First-principles data

We ran r2SCAN on a (100)-oriented surface of In₄SnTe₅ [I4/mmm] (film thickness 8.8 Å) and found that its average nearest-neighbour interatomic distance is 2.972 Å, its slab thickness between the outermost nuclei is 7.714 Å and its minimum atomic pair distance r_min is 2.865 Å.

When a (110)-oriented surface of Ta₄Mn [I4/m] (film thickness 15.3 Å) is calculated with r2SCAN, the average nearest-neighbour interatomic distance is 2.649 Å, the slab thickness between the outermost nuclei is 13.73 Å and the minimum atomic pair distance r_min is 2.488 Å.

We ran r2SCAN on the (100) surface of CaNi2Ga2 [P4/nmm] (4.1 Å film) and found that its average nearest-neighbour interatomic distance is 2.441 Å, its slab thickness between the outermost nuclei is 2.948 Å and its minimum atomic pair distance r_min is 2.356 Å.

When a (100)-oriented surface of TiNb₂Mo₃ [Cmm2] (film thickness 9.5 Å) is calculated with r2SCAN, the average nearest-neighbour interatomic distance is 2.623 Å, the slab thickness between the outermost nuclei is 7.911 Å and the minimum atomic pair distance r_min is 2.436 Å.

We ran PBEsol on a (100)-oriented surface of SrNiAgGe [P4/nmm] (film thickness 7.9 Å) and found that its average nearest-neighbour interatomic distance is 2.579 Å, its slab thickness between the outermost nuclei is 5.976 Å and its minimum atomic pair distance r_min is 2.288 Å.

We ran r2SCAN on a (101̄0)-oriented surface of Bi₂AsSe [R3̄m] (film thickness 10.6 Å) and found that its average nearest-neighbour interatomic distance is 2.802 Å, its slab thickness between the outermost nuclei is 10.65 Å and its minimum atomic pair distance r_min is 2.695 Å.

We ran r2SCAN on a (110)-oriented surface of Zr₂Pt₂GaSb [I4̄2d] (film thickness 8.8 Å) and found that its average nearest-neighbour interatomic distance is 2.625 Å, its slab thickness between the outermost nuclei is 7.133 Å and its minimum atomic pair distance r_min is 2.576 Å.

When a (110)-oriented surface of RuPdGa₂ [P4/mmm] (film thickness 10.8 Å) is calculated with r2SCAN, the average nearest-neighbour interatomic distance is 2.559 Å, the slab thickness between the outermost nuclei is 8.838 Å and the minimum atomic pair distance r_min is 2.508 Å.